r2SCAN+U gives Ba2MnO6Rh (C2/m, #12) a V/N of 14.3 Å³/atom.
r2SCAN gives Co3Li2O6 (C2/m, #12) a calculated energy band gap of 0.00 eV.
r2SCAN+D4 predicts that ClH2P (P21/c, #14) has a V/N of 17.0 Å³/atom.
r2SCAN gives F6GeZr (R3, #146) a density of 3.42 g/cm^3, a decomposition energy (negative if stable) of 103 meV/atom and a cohesion energy of 5.10 eV atom⁻¹.
r2SCAN predicts that FeB2 (Pmmn) has a highest magnetic moment on any atom of 0.46 μ_B, a saturation magnetisation μ_0M_s of 0.00 T, a magnitude of the spin polarization at the Fermi level of 0.0 % and an E(lowest non-FM order) − E(FM) of -13.9 meV per magnetic atom.
r2SCAN+rVV10 gives LiMn2P2Rb (P-3m1, #164) a net magnetization of 0.00 μ_B/atom.
r2SCAN+rVV10 gives H5IrSr2 (I4mm, #107) a density of 5.66 g/cm^3, a decomposition energy (negative if stable) of -43 meV/atom and a cohesion energy of 3.60 eV atom⁻¹. In experiments on H5IrSr2 (fluorite-type metal lattice, Fm-3m), the density is 5.46 g/cm³.
r2SCAN gives KMg2PS (P3m1) a formation energy from the elements of -1.16 eV atom⁻¹.
r2SCAN gives Ag4InLa2Mg (P4/mmm, #123) a V/N of 23.5 Å³/atom.
r2SCAN+rVV10 predicts that Br5MnRb3 (Cmcm, #63) has a density of 4.02 g/cm^3, a decomposition energy (negative if stable) of 66 meV/atom and a cohesion energy of 3.17 eV atom⁻¹.
PBE predicts that LiInI4 (I-4) has a net magnetization of 0.00 μ_B/atom.
PBEsol predicts that Co3HZn (Pm-3m, #221) has a V/N of 9.2 Å³/atom.